First-principles data

crystal & system & functional & remark & result \\
\hline
Ge (germanium) & substitutional Ta, charge state -1, 2 unpaired electrons, free-carrier scattering neglected & HSE06 (partly with r²SCAN force constants) + T-matrix and Boltzmann transport & the same calculation in r2SCAN missed its lab check on dopants that give free carriers; leaves out scattering by the defect's spin or reorientation; from a small supercell, whose images affect the defect strongly & defect concentration at which κ$_{latt}$(300 K) is 10% below its defect-free value 5.4e+18 per cm³; defect concentration at which κ$_{latt}$(300 K) is 50% below its defect-free value 1.2e+20 per cm³ \\
CH$_{3}$N(ads) → CH$_{3}$(ads) + N(ads) on Al-terminated RuAl(100) & - & optB88-vdW//rev-vdW-DF2 & not checked against measurements & ΔE of reaction with adsorbates at infinite separation -0.39 eV \\